First-principles data

Calculations on C interstitial at the coincidence-site interface between θ-CuAl2(001) (Al-terminated) and WC-type TaN(0001) (Ta-terminated) (one solute atom per 1.08 nm², matched at 3:15 surface cells, rotated by 15°, TaN strained by 0.1% and -3.7%) with r2SCAN meta-GGA (remark: not checked against measurements; an idealized interface, with no sites tried inside the TaN) yield a ΔE_seg for the preferred segregation site, vs an interstitial site in bulk CuAl2 (<0 = bound) of -0.51 eV. With HSE06 hybrid DFT, we obtain for the (Al_Ge–Li_i) defect complex in Ge (in its lowest form at each charge) a lowest eigenvalue of the elastic dipole tensor in charge state 0 (positive for lattice expansion) of 3.5 eV, a middle principal value of the elastic dipole tensor Pij at q = 0 (positive = expands the crystal) of 3.5 eV and a maximum eigenvalue of the elastic dipole tensor Pij for q = 0 (positive = expansive) of 5.0 eV. With r2SCAN+rVV10, we obtain for a free-standing (-111) slab of monoclinic (P21/c) Hf0.5Zr0.5O2 with 8 cation layers (Hf and Zr in alternate planes, with 4 × (O replaced by 2 F) on each face per 44 Å² cell) (remark: not checked against measurements) an average bond length of 3-fold coordinated surface O of 2.06 Å, an average net atomic charge (Bader) of surface oxygen with 3 cation neighbors of -1.25 e, an average bond length of 4-fold coordinated surface O of 2.20 Å and an average net atomic charge (Bader) of surface oxygen with 4 cation neighbors of -1.33 e. With HSE06 (partly with r2SCAN force constants) + T-matrix and Boltzmann transport, we obtain for Fe_i in monoclinic Ga2O3 (charge +3, 5 unpaired electrons, no free-carrier scattering, 1e20 defects/cm³) (remark: the same calculation in r2SCAN missed its lab check on dopants that give free carriers; the defect's scattering is probably a little low; leaves out scattering by the defect's spin or reorientation; the longest shear waves are probably too slow; rough, as a distortion around the defect is nearly unstable) a defect contribution to the mean phonon scattering rate at 1 THz of 4.5 ns⁻¹. Calculations on an O atom (in O3; bonded to O, and to Si of the surface) of reacted O3 (turned into CH3O3 (with CH3 from the slab, on Si)) on amorphous SiO2 with 2.1 OSiMe3 and 2.1 OH per nm² (coverage 0.69 per nm²) with PBEsol ΔSCF on r2SCAN+rVV10 geometries (remark: not checked against measurements; one small patch, and a learned potential made the glass; the surface is metastable, as it has a lower form; other products may be lower) yield an O 1s core-level shift with respect to O bound to another O in gaseous O3 of -4.30 eV. Calculations on a substitutional carbon defect (C_Si) near the SiO2-on-SiC interface (4H polytype, (1-100) plane) (1.3 Å into the 4H-SiC from interface 2, at a site bonded to 3 C + 1 O) with r2SCAN meta-GGA (remark: one site in one model; one charge is only metastable; includes a wider rearrangement of the stack; its rebonding leaves an atom further out short of a bond; the same calculation in HSE06 missed its lab check) yield an ε(+2/+1) − E_VBM, 4H-SiC of -1.65 eV. Calculations on an In atom (bonded to 5 O; to 6 O without the defect; 2.46 Å from the defect) at an O vacancy holding one H (charge +1; as H on metal; the missing O was bonded to 1 In, 1 Ga and 2 Zn; nearest metals Ga at 1.9 Å, Zn at 2.3 Å, In at 2.5 Å, Zn at 2.6 Å and Ga at 3.2 Å) in amorphous In-Ga-Zn-O (In:Ga:Zn = 3:2:1) with r2SCAN meta-GGA (remark: such values missed their lab check, which had only other elements; a learned potential made the glass; includes a lasting rearrangement of the glass; the sign means little, as η is near 1) yield a ¹¹⁵In quadrupolar coupling constant C_Q of 146 MHz and an EFG asymmetry parameter η of 0.90. Calculations on the (Nb_Ag–V_Ag) defect complex in Ag (in the lowest form on its migration path) with r2SCAN meta-GGA (remark: a rival form or path lies close; the same calculation in PBEsol missed its lab check) yield an elastic dipole P, with Pij = P δij (positive for expansion of the host) of -1.9 eV. Calculations on COOH adsorbed on the Ir(211) surface with 1.6 preadsorbed acetylacetonate ligands per nm² (1.82 nm² cell, acac: acetylacetonate) with r2SCAN+rVV10//rev-vdW-DF2 (remark: the same calculation in rev-vdW-DF2 missed its lab check on clean surfaces; the layer has a lower arrangement that the search missed; the search may have missed a lower arrangement of the layer) yield a formation energy w.r.t. H2O(g) + CH4(g) + H2(g) of 0.54 eV. With RPBE-D3(0) on r2SCAN+rVV10 geometries, we obtain for one O2 molecule on free-standing monolayer 1H-MoS2 with a hole of one ring (three Mo and three S columns) (dissociated and chemisorbed) (remark: one such state, which may not be the lowest) a total spin magnetic moment of 2 Bohr magnetons. Calculations on the reaction HI* → H* + I* on Ru(0001) precovered with 1.9 (Cp) per nm² (1.59 nm² cell) with harmonic transition-state theory on rev-vdW-DF2 (remark: this method missed its lab check on clean surfaces' barriers; any barrier to entering the layer is left out) yield a common logarithm of the reaction probability per surface collision from the gas phase at 300 °C, layer blocking not included of 0.0. Calculations on interstitial H near the interface of Al2O3 on Ge(001) (7.0 Å into the Ge from interface 2, the lower (001) face of Ge against Al2O3, bonded to 2 Ge at charge +1, bonded to 1 Ge at charge -1) with HSE06 hybrid DFT (remark: one site in one model; a metastable level; this method missed its lab check) yield a vertical (Franck–Condon) transition level from charge state 0 to +1, above EV of Ge of 0.48 eV, a Franck-Condon relaxation energy in charge state +1 after the vertical transition from 0 of 0.07 eV and a total mass-weighted displacement, +1/0 of 1.8 amu^½ Å.